Calculated properties

Q: What does PBE give for EuNiSi3 (space group I4mm)?
A: The formation energy from the elements is -0.60 eV/atom.

Task: estimate the r2SCAN result for RhNiSc2 (space group Fm-3m).
Answer: formation energy from the elements -0.75 eV/atom

Task: estimate the r2SCANh result for La2H4Te (space group P-3m1).
Answer: formation energy from the elements -0.97 eV/atom

Q: What does r2SCAN give for BiAgEu (space group Pnma)?
A: The formation energy from the elements is -0.69 eV/atom.

Task: estimate the PBE result for BaNdCuSe3 (space group Cmcm).
Answer: formation energy from the elements -1.58 eV/atom

Q: What does r2SCANh give for Pd2ClF3 (space group Pmn21)?
A: The formation energy from the elements is -1.27 eV/atom.

Task: estimate the r2SCAN result for Al3CuPd2Sc3 (space group P-62m).
Answer: formation energy from the elements -0.76 eV/atom

Q: What does r2SCAN give for K2PtSiS4 (space group I4/mcm)?
A: The formation energy from the elements is -1.08 eV/atom.